## CdHgZn4S2Te4 (space group C222)
LDA results
shear modulus (Hill average): 22.27 GPa
Young's modulus (Hill average): 59.34 GPa
highest zone-centre vibration of the computed cell: 264.3 cm⁻¹
Poisson's ratio (Hill average): 0.332
longitudinal speed of sound in a polycrystal: 3.816 km/s
transverse speed of sound in a polycrystal: 1.912 km/s

## Al₆N₂PAs₃ (space group P3m1, no. 156)
MACE-MPA-0 (machine-learned potential) results
shear modulus (Hill average): 29.36 GPa
Young's modulus (Hill average): 79.59 GPa
elastic constant C11: 114.8 GPa
elastic constant C12: 73.55 GPa
elastic constant C13: 64.60 GPa
elastic constant C33: 211.2 GPa

## PbCd₄Te₂Se₃ (space group Cm, no. 8)
PET-MAD-S 1.6+D3(BJ) (machine-learned potential) results
shear modulus (Hill average): 11.10 GPa
Young's modulus (Hill average): 29.77 GPa
highest zone-centre vibration of the computed cell: 202.1 cm⁻¹
Poisson's ratio (Hill average): 0.341
longitudinal speed of sound in a polycrystal: 2.768 km/s
transverse speed of sound in a polycrystal: 1.361 km/s

## Sm₂Rh₆BC (space group Fm-3m, no. 225)
PET-OMat-S (machine-learned potential) results
shear modulus (Hill average): 80.15 GPa
Young's modulus (Hill average): 210.3 GPa
highest zone-centre vibration of the computed cell: 580.9 cm⁻¹
energy of mixing from SmRh3C and SmRh3B in the Pm-3m structure: -13.04 meV/atom
Poisson's ratio (Hill average): 0.312
longitudinal speed of sound in a polycrystal: 5.307 km/s

## Cs₂Mg₂Si₂O₇ (space group P-31m, no. 162)
MACE-MPA-0 (machine-learned potential) results
shear modulus (Hill average): 54.29 GPa
Young's modulus (Hill average): 138.0 GPa
elastic constant C11: 176.8 GPa
elastic constant C12: 66.22 GPa
elastic constant C13: 41.07 GPa
elastic constant C33: 257.4 GPa

## Rb₂Sc₂F₄BrCl₃ (space group I4mm, no. 107)
PET-MAD-S 1.6 (machine-learned potential) results
shear modulus (Hill average): 23.05 GPa
Young's modulus (Hill average): 58.70 GPa
highest zone-centre vibration of the computed cell: 566.5 cm⁻¹
energy of mixing from RbScF2Cl2 and RbScF2Br2 in the P4/mmm structure: 1.377 meV/atom
Poisson's ratio (Hill average): 0.274
longitudinal speed of sound in a polycrystal: 4.927 km/s

## ordered RbMg₀.₅Zn₀.₅F₃ (space group Fm-3m, no. 225)
PET-MAD-S 1.6 (machine-learned potential) results
shear modulus (Hill average): 44.60 GPa
Young's modulus (Hill average): 112.0 GPa
elastic constant C11: 128.9 GPa
elastic constant C12: 49.94 GPa
elastic constant C44: 48.39 GPa
Poisson's ratio (Hill average): 0.255

## Sc₂O₂Se (space group P-3m1, no. 164)
MACE-MPA-0 (machine-learned potential) results
shear modulus (Hill average): 72.79 GPa
Young's modulus (Hill average): 182.8 GPa
elastic constant C11: 220.1 GPa
elastic constant C12: 84.54 GPa
elastic constant C13: 75.44 GPa
elastic constant C33: 210.4 GPa

## CoPtCu₁₀ (space group C2/m, no. 12)
PET-OMat-S (machine-learned potential) results
shear modulus (Hill average): 52.29 GPa
Young's modulus (Hill average): 140.7 GPa
highest zone-centre vibration of the computed cell: 252.7 cm⁻¹
energy of mixing from PtCu5 and CoCu5 in the Cmmm structure: 6.999 meV/atom
Poisson's ratio (Hill average): 0.345
longitudinal speed of sound in a polycrystal: 4.666 km/s

## ordered InP₀.₈Sb₀.₂ (space group R3m, no. 160)
MACE-MPA-0 (machine-learned potential) results
shear modulus (Hill average): 22.81 GPa
Young's modulus (Hill average): 60.64 GPa
elastic constant C11: 95.58 GPa
elastic constant C12: 43.39 GPa
elastic constant C13: 38.61 GPa
elastic constant C33: 99.98 GPa

## NbV₅Ir₂ (space group P-4m2, no. 115)
PET-MAD-S 1.6 (machine-learned potential) results
shear modulus (Hill average): 112.0 GPa
Young's modulus (Hill average): 282.9 GPa
highest zone-centre vibration of the computed cell: 337.3 cm⁻¹
energy of mixing from Nb3Ir and V3Ir in the Pm-3n structure: 49.12 meV/atom
Poisson's ratio (Hill average): 0.263
longitudinal speed of sound in a polycrystal: 5.688 km/s

## Cs₂CaCdBi₂ (space group P-4m2, no. 115)
PET-OMAD-S (machine-learned potential) results
shear modulus (Hill average): 9.21 GPa
Young's modulus (Hill average): 23.07 GPa
elastic constant C11: 31.99 GPa
elastic constant C12: 7.41 GPa
elastic constant C13: 10.09 GPa
elastic constant C33: 22.16 GPa

## LiTiIrSn (space group F-43m, no. 216)
PET-OMAD-S (machine-learned potential) results
shear modulus (Hill average): 56.72 GPa
Young's modulus (Hill average): 150.7 GPa
elastic constant C11: 188.6 GPa
elastic constant C12: 124.8 GPa
elastic constant C44: 83.41 GPa
Poisson's ratio (Hill average): 0.328

## As₂CuO₄ (space group P4/ncc, no. 130)
SevenNet-0 (machine-learned potential) results
remark: not the ground state
shear modulus (Hill average): 16.70 GPa
Young's modulus (Hill average): 45.35 GPa
elastic constant C11: 74.32 GPa
elastic constant C12: 52.87 GPa
elastic constant C13: 27.96 GPa
elastic constant C33: 114.0 GPa

## TiPt₂O₆ (space group P-31m, no. 162)
PET-OMat-S (machine-learned potential) results
shear modulus (Hill average): 98.95 GPa
Young's modulus (Hill average): 254.9 GPa
elastic constant C11: 378.4 GPa
elastic constant C12: 167.2 GPa
elastic constant C13: 154.2 GPa
elastic constant C33: 202.6 GPa

## VRu₂Si (space group P4/mmm, no. 123)
PET-MAD-S 1.6 (machine-learned potential) results
shear modulus (Hill average): 110.9 GPa
Young's modulus (Hill average): 286.3 GPa
elastic constant C11: 377.9 GPa
elastic constant C12: 156.4 GPa
elastic constant C13: 151.5 GPa
elastic constant C33: 377.2 GPa

## KZn₂AlO₄ (space group I-42m, no. 121)
MACE-MPA-0 (machine-learned potential) results
shear modulus (Hill average): 39.70 GPa
Young's modulus (Hill average): 104.2 GPa
elastic constant C11: 189.2 GPa
elastic constant C12: 97.52 GPa
elastic constant C13: 79.24 GPa
elastic constant C33: 77.87 GPa

## ordered Hf₀.₂₅Zr₀.₇₅S₂ (space group Pm, no. 6)
PET-MAD-S 1.6+D3(BJ) (machine-learned potential) results
shear modulus (Hill average): 21.28 GPa
Young's modulus (Hill average): 53.72 GPa
highest zone-centre vibration of the computed cell: 350.9 cm⁻¹
energy of mixing from HfS2 and ZrS2 in the R-3m structure: -0.304 meV/atom
Poisson's ratio (Hill average): 0.263

## Ti5In3 (space group Cmmm)
PET-OMat-S (machine-learned potential) results
shear modulus (Hill average): 34.52 GPa
Young's modulus (Hill average): 92.16 GPa
Poisson's ratio (Hill average): 0.335
longitudinal speed of sound in a polycrystal: 4.641 km/s
transverse speed of sound in a polycrystal: 2.313 km/s
elastic Debye temperature: 290.7 K

## La₃YPd₄O₁₀ (space group Pm, no. 6)
PBEsol results
shear modulus (Hill average): 55.08 GPa
Young's modulus (Hill average): 146.9 GPa
highest zone-centre vibration of the computed cell: 579.9 cm⁻¹
energy of mixing from La2Pd2O5 and Y2Pd2O5 in the P42/m structure: 4.771 meV/atom
Poisson's ratio (Hill average): 0.334
longitudinal speed of sound in a polycrystal: 5.406 km/s

## TaW₂Ti₂ (space group I4/mmm, no. 139)
EAM (force field) results
shear modulus (Hill average): 81.81 GPa
Young's modulus (Hill average): 213.1 GPa
elastic constant C11: 275.8 GPa
elastic constant C12: 147.4 GPa
elastic constant C13: 143.4 GPa
elastic constant C33: 212.2 GPa

## Ba₂AgAs (space group R3m, no. 160)
PET-OMat-S (machine-learned potential) results
shear modulus (Hill average): 9.88 GPa
Young's modulus (Hill average): 25.34 GPa
elastic constant C11: 38.13 GPa
elastic constant C12: 16.92 GPa
elastic constant C13: 11.08 GPa
elastic constant C33: 25.54 GPa

## MgCd₂Zn₃S₆ (space group P3m1, no. 156)
PET-MAD-S 1.6 (machine-learned potential) results
shear modulus (Hill average): 22.59 GPa
Young's modulus (Hill average): 60.74 GPa
elastic constant C11: 94.17 GPa
elastic constant C12: 50.07 GPa
elastic constant C13: 44.90 GPa
elastic constant C33: 120.3 GPa

## HfAuZn (space group P-6m2)
PET-OMat-S (machine-learned potential) results
shear modulus (Hill average): 45.49 GPa
Young's modulus (Hill average): 121.6 GPa
elastic constant C11: 221.9 GPa
elastic constant C12: 91.70 GPa
elastic constant C13: 87.29 GPa
elastic constant C33: 156.1 GPa

## LiCuGa2Se4 (space group I-42m)
PET-OMAD-S (machine-learned potential) results
shear modulus (Hill average): 23.16 GPa
Young's modulus (Hill average): 60.58 GPa
elastic constant C11: 71.75 GPa
elastic constant C12: 44.87 GPa
elastic constant C13: 41.00 GPa
elastic constant C33: 75.26 GPa

## ZrTiSi (space group P-62m, no. 189)
PET-OMat-S (machine-learned potential) results
shear modulus (Hill average): 70.38 GPa
Young's modulus (Hill average): 178.4 GPa
elastic constant C11: 217.5 GPa
elastic constant C12: 80.80 GPa
elastic constant C13: 95.34 GPa
elastic constant C33: 176.7 GPa

## Sn₂SiS₂Se₄ (space group P3m1, no. 156)
PET-OMAD-S+D3(BJ) (machine-learned potential) results
shear modulus (Hill average): 23.97 GPa
Young's modulus (Hill average): 61.19 GPa
elastic constant C11: 119.6 GPa
elastic constant C12: 42.56 GPa
elastic constant C13: 25.33 GPa
elastic constant C33: 43.49 GPa

## SrCaNI (space group P-3m1)
vdW-DF-cx results
shear modulus (Hill average): 33.98 GPa
Young's modulus (Hill average): 84.04 GPa
elastic constant C11: 104.6 GPa
elastic constant C12: 34.46 GPa
elastic constant C13: 25.66 GPa

## Ba₂MoCuN (space group P4/mmm, no. 123)
MACE-MPA-0 (machine-learned potential) results
shear modulus (Hill average): 24.89 GPa
Young's modulus (Hill average): 63.00 GPa
elastic constant C11: 65.09 GPa
elastic constant C12: 10.53 GPa
elastic constant C13: 22.32 GPa
elastic constant C33: 234.7 GPa

## Mg₃BN₃ (magnesium boron nitride) (space group P4/mmm, no. 123)
MACE-MPA-0 (machine-learned potential) results
shear modulus (Hill average): 50.20 GPa
Young's modulus (Hill average): 127.3 GPa
elastic constant C11: 225.4 GPa
elastic constant C12: -4.16 GPa
elastic constant C13: 47.09 GPa
elastic constant C33: 195.4 GPa

## LaAgIn₃ (space group I4mm, no. 107)
MACE-MPA-0 (machine-learned potential) results
shear modulus (Hill average): 20.53 GPa
Young's modulus (Hill average): 55.43 GPa
elastic constant C11: 78.68 GPa
elastic constant C12: 46.86 GPa
elastic constant C13: 53.26 GPa
elastic constant C33: 96.03 GPa

## Cd8S2Te5Se (space group P1)
Stillinger-Weber (force field) results
shear modulus (Hill average): 24.71 GPa
Young's modulus (Hill average): 63.18 GPa
highest zone-centre vibration of the computed cell: 340.9 cm⁻¹
energy of mixing from Cd4SSe3 and Cd4STe3 in the Pmn21 structure: 4.383 meV/atom
Poisson's ratio (Hill average): 0.279
longitudinal speed of sound in a polycrystal: 3.761 km/s